Computed values

Cr3Ta4 (P6/mmm), under uniaxial strain of +3.6% in the [0001] direction / HSE06 / calculated band gap Eg 0.00 eV
Cu4BaAs2 (Cmmm), keeping the BaCu4P2 lattice / PBEsol / density of states within about 0.2 eV of the Fermi energy 0.368 states/eV per atom